First-principles data

TlNbO₃ (R3m) was studied in r²SCAN+rVV10, where its ρ equals 8.40 g cm⁻³, its formation energy ΔEcp relative to the most competing phases equals 48 meV atom⁻¹ and its atomization energy per atom equals 5.82 eV/atom.